First-principles data

## AuBa₂Sr (P4/mmm)
DFT-PBEsol results
resistivity times mean free path, ρλ (mean over directions): 23.72 10⁻¹⁶ Ω m²
resistivity times mean free path, ρλ (in the basal plane): 21.87 10⁻¹⁶ Ω m²
resistivity times mean free path, ρλ (along c): 28.54 10⁻¹⁶ Ω m²
Poisson's ratio (Hill average): 0.272
longitudinal speed of sound in a polycrystal: 2.405 km/s
transverse speed of sound in a polycrystal: 1.346 km/s

## BaGe₂PtZn (I-4m2)
optPBE-vdW results
energy of formation: -0.57 eV/atom

## Cd₃MgTe₅Zn (P1)
DFT-r2SCAN results
hole mass (harmonic mean over directions): 0.268 m_e
shear modulus (Hill average): 15.61 GPa
Young's modulus (Hill average): 41.59 GPa
highest zone-centre vibration of the computed cell: 247.8 cm⁻¹
energy of mixing from MgZn4Te5 and MgCd4Te5 in the I-4 structure: 2.087 meV/atom
Poisson's ratio (Hill average): 0.332

## As₂BaNiZn (I-4m2)
DFT-PBEsol results
phonon-limited resistivity at 300 K: 58.0 μΩ cm

## Ba₂S₂Te₂Ti (I4/mmm)
r²SCAN-L results
calculated band gap: 0.00 eV

## FePd (Fddd)
LAK results
density of states within about 0.4 eV of the Fermi level: 0.776 states/eV per atom
spin polarisation near the Fermi level: -71.84 %
largest spin moment on one atom: 3.294 μB
lab value: FePd (CuAuI type, P4/mmm): ordered moment = 2.85 μB (for Fe)

## Rh₅Ta₃ (Cmmm), -0.8% (001) biaxial strain
DFT-r2SCAN results
lowest optical phonon at the zone centre (negative if imaginary): 101.3 cm⁻¹

## Be₂CdTe₆Zn₃ (P1)
DFT-r2SCAN results
bulk modulus: 51 GPa

## beta-AlCo, shear strain of +1.2% between the [110] and [001] directions
rSCAN results
density of states within about 0.2 eV of the Fermi level: 0.406 states/eV per atom
mean Fermi velocity: 3.111 10⁵ m/s
energy relative to the unstrained cell: 1.328 meV/atom
shear stress: 1.910 GPa

## Hf₂S₂Se₄Zr (P3m1), constrained to the ZrPt₂S₂Se₄ lattice
SCAN+rVV10 results
calculated band gap: 0.21 eV

## Bi₃F₄Se₄Y (P3m1)
r²SCAN+D3(BJ) results
energy of formation: -1.84 eV/atom

## Ga₅Sb₃Se₃ (Pmm2)
DFT-r2SCAN results
density: 5.105 g/cm³
mean distance to the nearest neighbour: 2.477 Å
lattice constant a: 4.162 Å
lattice constant b: 12.41 Å
lattice constant c: 5.986 Å
mean distance from the Sb site to its 4 nearest neighbours: 2.627 Å

## Al₃Cu₄Rh (P3m1)
DFT-r2SCAN results
resistivity from phonons at 300 K (in the basal plane): 11.82 μΩ cm
resistivity from phonons at 300 K (along c): 12.19 μΩ cm
electron-phonon coupling constant λ: 0.244
electrons' mean free path at 300 K: 12.66 nm

## Ca₃O₄Zn (Cmmm)
DFT-r2SCAN results
density: 4.043 g/cm³
mean distance to the nearest neighbour: 2.313 Å
lattice constant a: 6.578 Å
lattice constant b: 9.407 Å
lattice constant c: 3.314 Å
mean distance from the Ca site to its 6 nearest neighbours: 2.358 Å

## In2Ga3As4Sb (Cm), on the lattice of In2Al3As4Sb
DFT-r2SCAN results
lowest optical phonon at the zone centre (negative if imaginary): 51.18 cm⁻¹

## GaHf₂Sb₃ (P-4m2), pressure: 4.5 GPa
DFT-r2SCAN results
lowest optical phonon at the zone centre (negative if imaginary): 81.92 cm⁻¹

## MgSr₄Zn (P4/mmm)
DFT-r2SCAN results
energy of formation: -0.07 eV/atom

## ScPdCuGe2 (I-4m2), -3.6% biaxial strain in the (001) plane
rMS-RPBEl results
density of states within about 0.2 eV of the Fermi level: 0.369 states/eV per atom
energy relative to the unstrained cell: 20.86 meV/atom
mean in-plane stress, positive in tension: -5.643 GPa

## Au3GeBi2 (I4/mmm)
DFT-r2SCAN results
remark: without LO-TO splitting
top optical phonon: 174 cm-1

## orthorhombic perovskite BaO₃Ti, shear strain of +1.12% between the [100] and [001] directions
HSE06+BSE results
binding energy of the lowest direct exciton: 0.502 eV
energy of the lowest bright exciton: 3.832 eV
refractive index at 589 nm with excitons: 2.403
lab value: unstrained BaO3Ti (orthorhombic, Amm2): refractive index = 2.395 (at 589 nm, least principal value)

## S (Cmcm)
HSE06+D3 results
remark: without LO-TO splitting
top optical phonon: 771 cm-1
lab value: S (orthorhombic (rhombic), Fddd): highest zone-centre phonon = 473 cm⁻¹ (polycrystal, 300 K, Raman-active Ag internal mode, Raman scattering)

## BrF₄Ge₄I₃ (Cm)
DFT (LDA) results
remark: doubtful: it includes the strain energy of another functional's geometry
energy of formation: -1.41 eV/atom

## MgSn₃ (Pm-3m)
DFT-PBEsol results
bulk modulus: 54 GPa

## IrTa (I4₁/amd)
DFT-HSE06 results
lowest optical phonon at the zone centre (negative if imaginary): 111.3 cm⁻¹

## ScTiInAl (I4/mmm)
DFT-PBEsol results
transverse speed of sound in a polycrystal: 3.311 km/s
elastic Debye temperature: 412.0 K

## CaPdAgZn (R3m)
DFT-r2SCAN results
resistivity times mean free path, ρλ (in the basal plane): 10.10 10⁻¹⁶ Ω m²
resistivity times mean free path, ρλ (along c): 18.13 10⁻¹⁶ Ω m²

## InGa4P3Sb2 (R3m), +1.5% biaxial strain in the (0001) plane
DFT-r2SCAN results
energy relative to the unstrained cell: 4.922 meV/atom
mean in-plane stress, positive in tension: 2.074 GPa

## MgZnSe2 (P3m1)
DFT-PBEsol results
remark: without LO-TO splitting
top optical phonon: 292 cm-1

## Mg2NaInSe4 (Cm)
DFT-PBEsol results
energy of formation: -0.95 eV/atom

## GaIrMgTi (F-43m)
DFT-PBEsol results
remark: doubtful
static permittivity: 36.9

## Pt3Cu5 (R-3m)
LAK results
remark: doubtful
density of states within about 0.2 eV of the Fermi level: 0.415 states/eV per atom

## AlBAs2 (R3m)
DFT-r2SCAN results
lowest optical phonon at the zone centre (negative if imaginary): 64.37 cm⁻¹